{"formula": "InGaZnO4", "sg": "P2/m", "case": "Tc on Ga's site, Ga and Zn ordered in rows, charge +1, spin 3/2, about Cs symmetry, nucleus: O with 1 Tc at 1.89 Å and 2 Zn at 2.02 Å, 1.89 Å from the atom with the most spin", "xc": "PBEsol on HSE06 geometries", "isotropic hyperfine parameter a for ¹⁷O [MHz]": -1.39, "axial component of the ¹⁷O hyperfine tensor, (A∥ − A_iso)/2 [MHz]": 5.13, "¹⁷O quadrupole coupling constant [MHz]": -4.66, "spin density integrated over the atom's Voronoi cell [electrons]": 0.156}
{"formula": "gallium phosphide (GaP)", "sg": "No. 216", "case": "O_P at the P core of the 30° Shockley partial dislocation, Burgers vector 1/6⟨112⟩, line along ⟨110⟩, glide plane (111), core structure: glide set, with its core atoms paired along the line, one defect per 15.4 Å of line", "xc": "dielectric-dependent r2SCAN hybrid on r2SCAN geometries", "remark": "the same calculation in r2SCAN missed its lab check in Si; includes the potential of a charged line, which depends on the cell", "defect–dislocation binding energy at midgap EF, q = -1 at the core and q = +1 in the bulk, positive for attraction [eV]": 2.15}